Calculated properties

SbBO3 in R3c / r2SCAN / volume: 14.1 Å³ per atom
trigonal Li4Mg2Pd3Si3 in P3m1, #156 / r2SCAN / volume: 13.8 Å³ per atom
trigonal Hg3Mo3Te2Se4 in P321, #150, no spin / r2SCAN+rVV10 / volume: 23.9 Å³ per atom
orthorhombic KPH2 in Imm2, #44 / r2SCAN / volume: 20.3 Å³ per atom